Ti<sub>2</sub>N<sub>2</sub>O [I4/mmm, #139]; LDA; calculated lowest direct bandgap 0.894 eV
CsRb3K2As2 [P3m1]; HSE06; calculated lowest direct bandgap 0.663 eV
BaCa<sub>2</sub>P<sub>2</sub> [P-3m1, #164]; LDA; calculated lowest direct bandgap 1.284 eV
NaNCO [R3m, #160], at a pressure of 7.5 GPa; GW (G₀W₀@PBE); calculated lowest direct bandgap 8.080 eV